Calculated properties

When Gd3Ni2Pb (#11) is calculated with r²SCAN, the formation energy from the elements is -0.5 eV atom⁻¹.
When WTe (#176) is calculated with r²SCAN, the formation energy from the elements is -0.1 eV atom⁻¹.
We ran r2SCAN+rVV10 on CuCoIn2Se5 (#7) and found that its formation energy from the elements is -0.5 eV atom⁻¹.
We ran r2SCAN+rVV10 on NaCdBi (#186) and found that its formation energy from the elements is -0.3 eV atom⁻¹.
When FeSc2RuTe6 (#6) is calculated with r2SCAN+rVV10, the formation energy from the elements is -0.7 eV atom⁻¹.
When MgMn5Ti(PO4)6 (#1) is calculated with r2SCAN+U, the formation energy from the elements is -2.5 eV atom⁻¹.
We ran r²SCAN on AuInHfF6 (#2) and found that its formation energy from the elements is -3.1 eV atom⁻¹.
When Mg2MoSe3 (#1) is calculated with r2SCAN+rVV10, the formation energy from the elements is -1.1 eV atom⁻¹.
When GaSnF7 (#148) is calculated with r2SCAN+U+rVV10, the formation energy from the elements is -2.7 eV atom⁻¹.
We ran r2SCAN+rVV10 on In5BiSe (#164) and found that its formation energy from the elements is -0.1 eV atom⁻¹.
We ran r²SCAN on TaNbMoAu (#129) and found that its formation energy from the elements is -0.1 eV atom⁻¹.
We ran rev-vdW-DF2 on SnGeS3 (#14) and found that its formation energy from the elements is -0.4 eV atom⁻¹.
When LiSrCuO2 (P-1) is calculated with r²SCAN, the formation energy from the elements is -1.9 eV atom⁻¹.
When SrGa2Si2 (#62) (no spin) is calculated with r²SCAN, the formation energy from the elements is -0.3 eV atom⁻¹.
We ran r²SCAN on Y2TaO5 (#2) and found that its formation energy from the elements is -3.4 eV atom⁻¹.
When LaMnF6 (#2) is calculated with HSE, the formation energy from the elements is -3.5 eV atom⁻¹.